Simulation summary

IrMnHf2 (Fm-3m)
functional: GGA-PBEsol
remark: doubtful
mean Fermi velocity: 3.444 10⁵ m/s

AlZn2Ta (P4/mmm)
functional: GGA-PBEsol
remark: doubtful
mean Fermi velocity: 7.133 10⁵ m/s

RuLu2Ca (P4/mmm), on the lattice of CaY2Ru
functional: optB88-vdW
remark: doubtful
mean Fermi velocity: 2.840 10⁵ m/s

NiRu (P4/mmm), on the lattice of NiPt
functional: r²SCAN
mean Fermi velocity: 4.292 10⁵ m/s
spin polarisation near the Fermi level: 15.16 %

Cu2PdSr (R-3m)
functional: r²SCAN
mean Fermi velocity: 6.764 10⁵ m/s
Drude plasma energy (mean over directions): 5.613 eV
Drude plasma energy (in the basal plane): 6.340 eV
Drude plasma energy (along c): 3.756 eV
resistivity times mean free path, ρλ (mean over directions): 12.75 10⁻¹⁶ Ω m²
resistivity times mean free path, ρλ (in the basal plane): 10.12 10⁻¹⁶ Ω m²

PtRuW2 (P4/mmm)
functional: SOGGA
mean Fermi velocity: 6.356 10⁵ m/s
Drude plasma energy (mean over directions): 6.367 eV
Drude plasma energy (in the basal plane): 6.508 eV
Drude plasma energy (along c): 6.075 eV
resistivity times mean free path, ρλ (mean over directions): 8.646 10⁻¹⁶ Ω m²
resistivity times mean free path, ρλ (in the basal plane): 8.367 10⁻¹⁶ Ω m²

IrBaTe (P-6m2)
functional: r²SCAN
remark: doubtful
mean Fermi velocity: 3.867 10⁵ m/s

SnCa3 (Pm-3m)
functional: r²SCAN-L
remark: doubtful
mean Fermi velocity: 1.521 10⁵ m/s